Simulation summary

clean monoclinic HfO₂(1̄11) surface, F atom (bonded to 2 Hf of the surface) of reacted NF3 (split into NO (with O from the slab, with no bond to the surface) and 3 × F (on Hf)), coverage 0.76 × 10¹⁴ cm⁻² | HSE06 ΔSCF on r2SCAN+rVV10 geometries (remark: its lab check passed, but had no case like this; other products may be lower) | F 1s XPS binding energy referred to the vacuum level of the surface before adsorption and calibrated to a single measured peak 690.37 eV
a-Al₂O₃ (7.2 OH/nm²), F atom (bonded to Cl, and to Al of the surface) of intact adsorbed ClF3, coverage 0.90 × 10¹⁴ cm⁻² | HSE06 ΔSCF on r2SCAN+rVV10 geometries (remark: its lab check passed, but had no case like this; one small patch, and a learned potential made the glass; the surface is metastable, as it has a lower form; at best metastable, as a reacted form is lower) | F 1s XPS binding energy referred to the vacuum level of the surface before adsorption and calibrated to a single measured peak 689.65 eV
α-cristobalite SiO₂(101) surface with 4.9 Si-CH₃ groups per nm², F atom (in ClF, which has no bond to the surface; bonded to Cl) of reacted ClF3 (split into ClF (with no bond to the surface), CH3F (with CH3 from the slab, with no bond to the surface) and F (on Si)), coverage 0.61 × 10¹⁴ cm⁻² | HSE06 ΔSCF on r2SCAN+rVV10 geometries (remark: its lab check passed, but had no case like this; other products may be lower; less sure, as electrons probably drifted into a level that the hole pulls down) | F 1s XPS binding energy referred to the vacuum level of the surface before adsorption and calibrated to a single measured peak 692.12 eV